Computed values

DFT (r2SCAN) run on S substituting for Al at the Σ5 (210)[001] symmetric tilt grain boundary in RuAl with the CsCl structure, solute on the most highly compressed Al site, 1.19 nm² of boundary per solute atom (remark: not checked against measurements) finished: segregation energy from a substitutional site in bulk RuAl (negative if bound) = -1.03 eV